Computed values

Calculations on Ti2S2SeTe (P3m1) with rVV10 yield an average DOS within approximately ±0.2 eV of the Fermi level of 0.441 states/eV per atom. With DFT-PBEsol, we obtain for SrSnP2O8 (P-3) a bulk modulus K of 52 GPa. With HSE12s, we obtain for Nb3Ru6InGa2 (Immm) (remark: doubtful) a theoretical band-gap energy of 0.25 eV. Calculations on Na2ZnSnCl6 (R3) with PET-MAD-S 1.6 (machine-learned potential) yield a formation enthalpy of -1.56 eV per atom. Calculations on Cs2SiCl5I (I4mm) with DFT-HSE06 yield a volume per atom of 34.3 Å³/atom. Calculations on RbBeAs (P-6m2) with DFT-PBEsol yield an effective mass of electrons of 0.24 m_e. Calculations on hcp Al (P63/mmc) (+2.4% shear strain between [1-100] and [0001]) with PET-OMAD-S (machine-learned potential) yield a lowest optical-branch frequency at the BZ center (negative for an imaginary mode) of 132.4 1/cm. With DFT-HSE06, we obtain for ScPt2In (Cmcm) a volume per atom of 17.4 Å³/atom. With DFT-PBEsol, we obtain for Na3BiS4 (I-42m) a C33 of 21.78 GPa, a C44 of 7.62 GPa, a Poisson's ratio (Voigt–Reuss–Hill average) of 0.401, an aggregate compressional wave velocity V_P of 3.135 km s⁻¹, a transverse acoustic velocity v_T in polycrystalline form of 1.274 km s⁻¹ and a Θ_D (elastic) of 139.1 K. With DFT-PBEsol, we obtain for Ce2PdZnO6 (R-3) a D_calc of 7.531 g/cm3, an avg. NN distance r_NN of 2.078 angstrom, a lattice parameter a of 5.687 angstrom, a length of lattice vector c of 12.94 angstrom and a mean distance between the cerium site and the 3 closest atoms of 2.187 angstrom. With HISS+SOC, we obtain for Hg2Zn3S3Se2 (R3m) a theoretical lowest direct bandgap of 1.220 eV and a hole effective mass (harmonic mean over directions) of 0.300 m_e. With MACE-MPA-0 (machine-learned potential), we obtain for Ga3BNP3 (Cm) (on the lattice of Ga3BNAs3) a lowest optical-branch frequency at the BZ center (negative for an imaginary mode) of 54.97 1/cm. With DFT-r2SCAN, we obtain for Ti4TaCo3 (P4/mmm) (+0.8% uniaxial strain along [110]) an average strain perpendicular to the loading direction of -0.298 %. With MS0, we obtain for Cu2O (Pn-3m) a theoretical lowest direct bandgap of 0.759 eV. In experiments on Cu2O (Pn-3m), the band gap is 2.1 eV (298 K). Calculations on InAl3P2Sb2 (Cm) (on the lattice of GaAl3P2Sb2) with HSEsol+SOC yield a theoretical lowest direct bandgap of 1.594 eV. With SevenNet-0 (machine-learned potential), we obtain for Ga7AlN5As3 (P3m1) (-3% biaxial strain in the (0001) plane) a strain energy E_s of 8.560 meV/atom and a mean in-plane normal stress in the tension-positive convention of -2.835 GPa.